r2SCAN gives C on Si's site next to a vacancy of O in α-quartz SiO2 (space group P3221) (charge +2) a QTAIM charge of a single O atom 5.2 Å away from the defect centre of -1.61 e, a QTAIM charge of a single Si atom 5.2 Å away from the defect centre of 3.22 e and a QTAIM charge of a single Si atom 5.3 Å away from the defect centre of 3.21 e. r2SCAN on r2SCAN+rVV10 geometries gives an O atom (in HHfI2O; bonded to H and Hf, and to Hf of the surface) of the adsorbed product of the step O-HfI3* + H2O → O-HfI2(OH)* + HI (earlier: HfI4 binds at O-H and loses I as HI) on hydroxylated (-111) face of monoclinic-phase HfO<sub>2</sub> bearing 2.3 terminal and 2.3 bridging OH groups per square nanometer (at a coverage of 0.76/nm²) (remark: the product may have lower forms) a Bader atomic charge q(O) in the electronic ground state of -1.28 e, a Bader atomic charge q(O) in the core-hole final state, hole charge counted of -0.82 e and a Bader electrons gained by the adsorbate upon core-hole creation (overestimates the charge transfer) of 0.22.